Compound & Space group & Case & Method & Work function Φ [eV] \\
\hline
Bi & - & (0001)-oriented film, about 8 Å thick, with indium in place of the outermost bismuth & PBEsol & 3.94 \\
alpha-Nb2C & Pnma & (100) surface, 21.7 Å thick layer & PBEsol & 3.34 \\